Simulation summary

[BEEF-vdW] InHfZr₄N₄ [Cm, #8]: DOS within ~0.4 eV of E_F = 0.547 states/eV per atom, ΔE_mix vs. C2/m InHf₅N₄ and C2/m InZr₅N₄ = -5.888 meV/atom
[LDA] Mo2Ir3Rh3 [P-6m2], Cu substituting for Ir, 1 in 9: DOS within ~0.4 eV of E_F = 0.766 states/eV per atom
[PBEsol] Cr₂CoGe [F4̄3m, #216], (110) face, film 6.0 angstroms in thickness (remark: doubtful): DOS within ~0.2 eV of E_F = 1.125 states/eV per atom, largest local magnetic moment (spin contribution) = 2.380 μ_B
[HSE06] Rb₂MgHF₃ [Immm, #71], (100) face, film 10.1 angstroms in thickness: theoretical electronic band gap = 4.64 eV
[PBEsol] W8Cr [I4/mmm]: bulk elastic modulus = 316 GPa
[LDA] MgTiIrGa [F4̄3m, #216], (110) face, film 19.7 angstroms in thickness: WF = 4.15 eV
[PET-OMat-S (machine-learned potential)] CsNaTe [P4/nmm, #129], (100) face, film 10.5 angstroms in thickness: E_surf = 0.23 J m-2
[LDA] NaAuO₂ [Cmcm, #63], (100) face, film 5.4 angstroms in thickness: VBM depth below vacuum = 4.68 eV
[r2SCAN] Au₈Ag₃Al₂ [Cmmm, #65], (010) face, film 14.9 angstroms in thickness: theoretical electronic band gap = 0.00 eV
[r2SCAN+rVV10] La₃Rh₂AgIn₃ [P6̄2m, #189], (101̄0) face, film 19.6 angstroms in thickness: DOS within ~0.2 eV of E_F = 0.626 states/eV per atom
[vdW-DF3-opt2] V3W3Ge2 [R32] (remark: doubtful: it includes the strain energy of another functional's geometry): formation energy from the elements = -0.21 eV per atom
[r2SCAN+SOC] Hg3Zn2Te5 [C2], Ga substituting for Hg (site 2 of 2), 1 in 9 (remark: doubtful: it includes the strain energy of another functional's geometry): ΔE_sub = 0.50 eV
[HSE06] RbLiBr2 [Immm], neutral Li interstitial, 40-atom cell: theoretical largest energy gap near the Fermi level = 5.323 eV, theoretical HOMO-LUMO gap = 0.000 eV
[PBEsol] CaMn4Ge6 [I-42m], (001) surface, 13.1 Å film: average nearest-neighbor distance ⟨d_NN⟩ = 2.431 Å, slab thickness between the outermost nuclei = 12.79 Å, minimum distance between any two atoms = 2.295 Å
[PBEsol] CoNi₂Te₂ [Ibam, #72], (010) face, film 10.4 angstroms in thickness: DOS within ~0.2 eV of E_F = 0.745 states/eV per atom
[vdW-DF2] Cs2TaBr2I4 [C2/m], (110) surface, 19.3 Å film: DOS within ~0.2 eV of E_F = 1.036 states/eV per atom